[r²SCAN+rVV10] Be2LiO2 [#166]: second-highest principal plasma energy divided by the highest = 1
[r²SCAN+rVV10] cubic BaSnO3 [Pm-3m]: largest principal effective mass of holes = 1.92 m_e, splitting between the top two valence bands at the VBM = 0.00 eV, minimum energy separation to the next conduction band for states near the CBM = 3.77 eV, minimum VB1–VB2 splitting over states near the VBM = 0.00 eV, averaged effective mass of the heavier carrier type (electron or hole) = 1.92 m_e, ⟨m*⟩(heavier carrier)/⟨m*⟩(lighter carrier) = 9.34
[HSE06] CdAs2 [I4122]: calculated minimum direct band gap = 1.50 eV, density = 5.69 g/cc, formation energy ΔEcp relative to the most competing phases = 8 meV/atom [measured: density 5.88 g/cm³ (tetragonal)]
[r2SCAN] Y2LaSi2 [#65]: density = 4.82 g/cc, formation energy ΔEcp relative to the most competing phases = 139 meV/atom, cohesive energy per atom = 4.95 eV per atom, electronic density of states at the Fermi level N(EF) = 0.69 per eV per atom
[r2SCAN] Na2KPO4 [#121]: optical dielectric constant = 2.30, lowest optical phonon frequency = 133 1/cm, highest zone-centre vibrational frequency including the LO shift = 1079 1/cm, Pekar factor 1/ε∞ − 1/ε_0 = 0.275
[PBE] SnCuNiZr [#216]: ΔEf = -0.37 eV per atom
[r2SCAN] YTc2Si2B [P4/mmm]: ΔEf = -0.68 eV per atom
[r²SCAN, for the best-conducting or the mean polarisation] BeOsRuO [#156], wavelength: 633, thickness: 10 (remark: above a zero of ε1 at 1.32 eV that is too damped to count): energy of the first plasmon for the polarisation of highest conductivity or averaged over polarisations = 8.89 eV
[r2SCAN] ScAl3C2O2 [R-3m]: calculated minimum direct band gap = 1.62 eV
[r2SCAN] Ac2AlYO6 [#225]: atomic volume = 13.5 A^3/atom
[r2SCAN] MoAs2 [#12]: net spin moment = 0.00 μB per atom
[HSE06] BiLi2SbS4 [#5]: calculated minimum direct band gap = 0.94 eV, density = 4.62 g/cc
[r²SCAN+rVV10] Rb2SeCl6 [#225]: net spin moment = 0.00 μB per atom
[r²SCAN, from the optical spectrum] TaHgS2 [#194]: intraband plasma energy ħω_p = 3.64 eV
[HSE06] YIn(AsO4)2 [I-4m2]: ΔEf = -1.95 eV per atom
[HSE06] BaMg2V2O8 [I41/acd]: calculated VBM–CBM gap = 5.22 eV